Computed values

silicon atom in place of aluminum at the Σ5 [001](210) symmetric tilt grain boundary in L12 Al3Sc, substitutional at an Al site 2.9 Å from the GB plane, one solute per 1.12 nm² / DFT (r2SCAN) (remark: not checked against measurements) / segregation energy from a substitutional site in bulk Al3Sc (negative if bound): 0.04 eV